elementary step Al(CH3)2* + * → Al(CH3)* + CH3* on Rh(211) / optB88-vdW//rev-vdW-DF2 (remark: the same calculation in rev-vdW-DF2 missed its lab check) / Ea from the adsorbed reactant: 0.02 eV
elementary step Mo(CH3)* + * → Mo* + CH3* on Mo(110) / r²SCAN+rVV10//rev-vdW-DF2 (remark: the same calculation in rev-vdW-DF2 missed its lab check) / Ea from the adsorbed reactant: 0.03 eV
CH2C(CH)CH* ⟶ CH2C(C)CH* + H* dissociation on the mixed Ru/Si-terminated (110) facet of RuSi (CsCl type) / rev-vdW-DF2 (remark: this method missed its lab check) / Ea from the adsorbed reactant: 0.56 eV
SiH2N(CH3)2(ads) → SiHN(CH3)2(ads) + H(ads) on Si-terminated C54-phase TiSi2(111) / r²SCAN+rVV10//rev-vdW-DF2 (remark: the same calculation in rev-vdW-DF2 missed its lab check) / Ea from the adsorbed reactant: 0.70 eV
the reaction C2H2* → 2 CH* on Ir(111) precovered with 23.3 B per nm², 1.03 nm² cell / optB88-vdW//rev-vdW-DF2 (remark: the same calculation in rev-vdW-DF2 missed its lab check on clean surfaces' barriers; the surface itself rearranges; the layer rearranges into a higher form than its reference, and a lower one may exist; the saddle has no imaginary mode on a rigid slab; the search may have missed a lower arrangement of the layer) / Ea from the adsorbed reactant: 1.32 eV
reaction Ru(C2H5)Cp(CO)2* → Ru(cyclo[CCHCHCHCH])(C2H5)(CO)2* + H* on Ru(0001) precovered with 10.1 H per nm², surface cell area 1.59 nm² / RPBE//rev-vdW-DF2 (remark: the search may have missed a lower arrangement of the layer) / Ea from the adsorbed reactant: 0.76 eV / transition-state energy referenced to the vapor-phase reactant: 0.79 eV / change in transition-state energy from the clean surface, with both energies relative to the gas: 0.65 eV
the reaction cyclo[CH2CH2CH2CHCH]* → cyclo[CH2CH2CHCHCH]* + H* on Al-terminated Al3Ti(110) / r²SCAN+rVV10//rev-vdW-DF2 (remark: the same calculation in rev-vdW-DF2 missed its lab check) / Ea from the adsorbed reactant: 1.14 eV / transition-state energy referenced to the vapor-phase reactant: 0.58 eV
the reaction cyclo[CH(SiI3)CHCHCHCH]* → cyclo[CH(SiI2)CHCHCHCH]* + I* on Si-terminated NiSi2(111) / r²SCAN+rVV10//rev-vdW-DF2 (remark: the same calculation in rev-vdW-DF2 missed its lab check) / Ea from the adsorbed reactant: 0.93 eV / transition-state energy referenced to the vapor-phase reactant: -0.91 eV
SiH3F(ads) → SiH3(ads) + F(ads) on Si-terminated Mo3Si(110) / optB88-vdW//rev-vdW-DF2 (remark: the same calculation in rev-vdW-DF2 missed its lab check) / Ea from the adsorbed reactant: 0.55 eV / transition-state energy referenced to the vapor-phase reactant: -0.87 eV
CH3F(ads) → CH3(ads) + F(ads) on TiN(100) with mixed N/Ti termination / rev-vdW-DF2 (remark: this method missed its lab check) / Ea from the adsorbed reactant: 0.66 eV / transition-state energy referenced to the vapor-phase reactant: 0.28 eV
SiHCl(ads) → SiH(ads) + Cl(ads) on Si-terminated TaSi2(10-12) / RPBE//rev-vdW-DF2 / Ea from the adsorbed reactant: 0.74 eV
the reaction MoO2(NH2)Cl2* → MoO2(HCl)(NH)Cl* on Mo/N-terminated β-Mo2N(001) / rev-vdW-DF2 (remark: this method missed its lab check) / Ea from the adsorbed reactant: 1.44 eV
elementary step CH3C(C)CH* → CH3CCH* + C* on Al3Sc(111) with mixed Al/Sc termination / optB88-vdW//rev-vdW-DF2 (remark: the same calculation in rev-vdW-DF2 missed its lab check) / Ea from the adsorbed reactant: 1.34 eV
fragmentation of surface-bound Si3H8 into SiH3SiH2 and SiH3 adsorbates on NiSi(010) (Ni and Si in the terminating layer, unit cell edges b < a < c) / optB88-vdW//rev-vdW-DF2 (remark: the same calculation in rev-vdW-DF2 missed its lab check; an adsorbate has partly split) / Ea from the adsorbed reactant: 0.93 eV
the reaction Zr(CH3NCH2)(N(CH3)2)2(Cp)* → Zr(N(CH3)2)2(Cp)* + CH3NCH2* on Si-terminated ZrSi2(021) (axes c < a < b) / RPBE//rev-vdW-DF2 / Ea from the adsorbed reactant: 1.07 eV
the reaction AlH(CH3)I* → AlHI* + CH3* on Al-terminated γ-TiAl(110) / RPBE//rev-vdW-DF2 / Ea from the adsorbed reactant: 0.40 eV / transition-state energy referenced to the vapor-phase reactant: -0.84 eV